We ran PBEsol + spin-orbit coupling on Ag3Sb (Pmm2) and found that its λ_ep is 0.62, its partial λ of the lowest three phonon branches relative to λ_tot is 59 %, its SC transition temperature (Tc) is 1.1 K, its anisotropic T_c is 1.2 K, its superconducting transition temperature from the McMillan formula is 1.3 K and its superconducting transition temperature from the Allen–Dynes formula is 1.3 K.
When fluorite-type In₂Pt is calculated with PBEsol + spin-orbit coupling, the λ_ep is 0.33, the partial λ of the lowest three phonon branches relative to λ_tot is 50 %, the SC transition temperature (Tc) is 0.00 K, the anisotropic T_c is 0.00 K, the γ (with electron-phonon mass enhancement) is 3.6 mJ/(K² mol of formula units) and the N(E_F) for both spins is 0.39 per eV per atom.
When MoIr3 (P63/mmc) is calculated with r2SCAN, the λ_ep is 0.40, the partial λ of the lowest three phonon branches relative to λ_tot is 11 %, the SC transition temperature (Tc) is 0.36 K, the anisotropic T_c is 0.39 K, the superconducting transition temperature from the McMillan formula is 0.40 K and the superconducting transition temperature from the Allen–Dynes formula is 0.41 K.
We ran r2SCAN on In₅S₈Zn (#216) and found that its λ_ep is 0.53, its partial λ of the lowest three phonon branches relative to λ_tot is 25 %, its SC transition temperature (Tc) is 1.2 K, its anisotropic T_c is 1.3 K, its superconducting transition temperature from the McMillan formula is 1.5 K and its superconducting transition temperature from the Allen–Dynes formula is 1.6 K.
When Ni3PtSi4 (P21/m) is calculated with r2SCAN, the λ_ep is 0.29, the partial λ of the lowest three phonon branches relative to λ_tot is 16 %, the SC transition temperature (Tc) is 0.00 K, the anisotropic T_c is 0.00 K, the γ (with electron-phonon mass enhancement) is 6.6 mJ/(K² mol of formula units) and the N(E_F) for both spins is 0.27 per eV per atom.
When Pt7Cu (Fm-3m) is calculated with r2SCAN, the λ_ep is 0.46, the partial λ of the lowest three phonon branches relative to λ_tot is 26 %, the SC transition temperature (Tc) is 0.55 K, the anisotropic T_c is 0.77 K, the superconducting transition temperature from the McMillan formula is 0.62 K and the superconducting transition temperature from the Allen–Dynes formula is 0.63 K.
We ran r2SCAN on Li₂Nd₂Si₃ (#63) and found that its λ_ep is 0.17, its partial λ of the lowest three phonon branches relative to λ_tot is 11 %, its superconducting transition temperature neglecting 4f magnetic moments is 0.00 K, its T_c (anisotropic gap, no 4f moments) is 0.00 K, its γ (with electron-phonon mass enhancement) is 2.5 mJ/(K² mol of formula units) and its N(E_F) for both spins is 0.13 per eV per atom.
When BBaPd₄ (#62) is calculated with r2SCAN, the λ_ep is 0.18, the partial λ of the lowest three phonon branches relative to λ_tot is 11 %, the SC transition temperature (Tc) is 0.00 K, the anisotropic T_c is 0.00 K, the γ (with electron-phonon mass enhancement) is 3.8 mJ/(K² mol of formula units) and the N(E_F) for both spins is 0.23 per eV per atom.
We ran PBEsol + spin-orbit coupling on ullmannite-type PdSbS (P213) and found that its λ_ep is 0.40, its partial λ of the lowest three phonon branches relative to λ_tot is 12 %, its SC transition temperature (Tc) is 0.28 K, its anisotropic T_c is 0.34 K, its superconducting transition temperature from the McMillan formula is 0.34 K and its superconducting transition temperature from the Allen–Dynes formula is 0.35 K.
We ran r2SCAN on Ni2Zn3Ge (Fd-3m) and found that its λ_ep is 0.33, its partial λ of the lowest three phonon branches relative to λ_tot is 9 %, its SC transition temperature (Tc) is 0.00 K, its anisotropic T_c is 0.00 K, its γ (with electron-phonon mass enhancement) is 5.7 mJ/(K² mol of formula units) and its N(E_F) for both spins is 0.31 per eV per atom.
When Ge₃IrSr (#107) is calculated with PBEsol + spin-orbit coupling, the λ_ep is 0.40, the partial λ of the lowest three phonon branches relative to λ_tot is 33 %, the SC transition temperature (Tc) is 0.23 K, the anisotropic T_c is 0.24 K, the superconducting transition temperature from the McMillan formula is 0.27 K and the superconducting transition temperature from the Allen–Dynes formula is 0.27 K.
Experimentally, La3Te4 (I-43d) has a superconducting temperature of 5.3 K (Th3P4 type). We ran r2SCAN on Th3P4-type La₃Te₄ and found that its λ_ep is 0.90, its partial λ of the lowest three phonon branches relative to λ_tot is 11 %, its SC transition temperature (Tc) is 4.7 K, its anisotropic T_c is 4.9 K, its superconducting transition temperature from the McMillan formula is 4.8 K and its superconducting transition temperature from the Allen–Dynes formula is 5.0 K.